First-principles data

[r2SCAN ΔSCF on r2SCAN+rVV10 geometries] α-cristobalite SiO2(101) with 4.9 Q³ silanols/nm², surface O atom (bonded to Si, and to Hf of the adsorbate; 0.2 Å below the adsorbate-free surface's top heavy atom) beside the adsorbed product of the step O-H* + HfCp(NMe2)3 → O-Hf(C5H5)(NMe2)2* + HNMe2, 0.61 nm⁻² coverage (remark: its lab check passed, but had no case like this; the product may have lower forms): core-level O 1s binding energy (from the vacuum level of the adsorbate-free surface, calibrated to one measured line) = 536.53 eV, core-level O 1s binding-energy shift (relative to the substrate's own line) = -1.44 eV, initial-state part of the O 1s shift (relative to the substrate's own line) = -0.71 eV, final-state (screening) part of the O 1s shift (relative to the substrate's own line) = -0.73 eV
[RPBE ΔSCF on r2SCAN+rVV10 geometries] clean (0001) surface of ruthenium, O atom (in O3Ru; bonded to Ru) of the adsorbed product of the step RuO4 → RuO3* + O*, 0.99 nm⁻² coverage (remark: its lab check passed, but had no case like this; the product may have lower forms): core-level O 1s binding energy (from the Fermi level, calibrated to one measured line) = 529.52 eV
[PBEsol ΔSCF on r2SCAN+rVV10 geometries] amorphous Al2O3 with 7.2 OH per nm², surface O atom (bonded to H and Al, and to Al of the adsorbate; 0.1 Å below the adsorbate-free surface's top heavy atom) beside intact adsorbed AlMe2Cl, coverage 0.90 per nm² (remark: its lab check passed, but had no case like this; one small patch, and a learned potential made the glass; the surface is metastable, as it has a lower form; a bond of the surface opens): core-level O 1s binding energy (from the vacuum level of the adsorbate-free surface, calibrated to one measured line) = 538.02 eV, core-level O 1s binding-energy shift (relative to the substrate's own line) = 1.98 eV
[PBEsol ΔSCF on r2SCAN+rVV10 geometries] aminated m-HfO2(001) with 3.8 bridging NH2/nm² and 3.8 bridging OH/nm², surface O atom (bonded to H and 2 Hf, and to Hf of the adsorbate; donating an H bond to O; 0.9 Å below the adsorbate-free surface's top heavy atom) beside the adsorbed product of the step N-H* + Hf(NMe2)4 → N-Hf(NMe2)3* + HNMe2, 0.95 nm⁻² coverage (remark: its lab check passed, but had no case like this; the surface is metastable, as it has a lower form; the product may have lower forms): core-level O 1s binding energy (from the vacuum level of the adsorbate-free surface, calibrated to one measured line) = 535.95 eV, core-level O 1s binding-energy shift (relative to the substrate's own line) = 1.14 eV
[HSE06 ΔSCF on r2SCAN+rVV10 geometries] MgO(100) (clean surface), surface O atom (bonded to 4 Mg, and to W of the adsorbate; 0.5 Å above the adsorbate-free surface's top heavy atom) beside intact adsorbed WF6, 0.71 nm⁻² coverage (remark: its lab check passed, but had no case like this; a bond of the surface opens; less sure, as electrons probably drifted into a level that the hole pulls down): core-level O 1s binding energy (from the vacuum level of the adsorbate-free surface, calibrated to one measured line) = 535.58 eV, core-level O 1s binding-energy shift (relative to the substrate's own line) = 1.88 eV
[r2SCAN ΔSCF on r2SCAN+rVV10 geometries] bare a-InGaZnO4 surface, surface O atom (bonded to Ga and In, and to Zn of the adsorbate; 1.0 Å below the adsorbate-free surface's top heavy atom; one of 2 alike) beside reacted ZnEt2 (split into C2H5Zn (on O) and C2H5 (on In)), 0.86 nm⁻² coverage (remark: its lab check passed, but had no case like this; one small patch, and a learned potential made the glass; other products may be lower): core-level O 1s binding energy (from the vacuum level of the adsorbate-free surface, calibrated to one measured line) = 535.84 eV, core-level O 1s binding-energy shift (relative to the substrate's own line) = -0.20 eV, initial-state part of the O 1s shift (relative to the substrate's own line) = -0.36 eV, final-state (screening) part of the O 1s shift (relative to the substrate's own line) = 0.16 eV